Computed values

Crystal, Space group, Case, Method, Result
scrutinyite (O2Pb), -, +0.5% uniaxial strain along [100], r2SCAN, lowest optical phonon at the zone centre (negative if imaginary) 82.22 cm⁻¹
AlAsGa5Sb5, "P3m1, no. 156", -, r2SCAN, lowest optical phonon at the zone centre (negative if imaginary) 30.80 cm⁻¹; mean lattice thermal conductivity at 300 K 22.73 W/(m K); lattice thermal conductivity across the c axis at 300 K 26.49 W/(m K); mean lattice thermal conductivity at 300 K with a single isotope of each element 23.18 W/(m K)
InKO2, "P6_3/mmc, no. 194", -1% biaxial strain in the (11-20) plane, MACE-MPA-0 (machine-learned potential), lowest optical phonon at the zone centre (negative if imaginary) 49.68 cm⁻¹
C2SiZr, "P6_3mc, no. 186", -, PET-OMAD-S+D3(BJ) (machine-learned potential), lowest optical phonon at the zone centre (negative if imaginary) 57.04 cm⁻¹
Ag2GeLaSi, "I4mm, no. 107", -1.2% biaxial strain in the (001) plane, PBEsol, lowest optical phonon at the zone centre (negative if imaginary) 90.85 cm⁻¹
BIn3P4, "Pmm2, no. 25", -, r2SCAN, lowest optical phonon at the zone centre (negative if imaginary) 60.27 cm⁻¹
CoMg5, "P4/mmm, no. 123", -, HSE06, lowest optical phonon at the zone centre (negative if imaginary) 87.94 cm⁻¹
InSbSe3, "R3c, no. 161", -, vdW-DF, lowest optical phonon at the zone centre (negative if imaginary) 23.35 cm⁻¹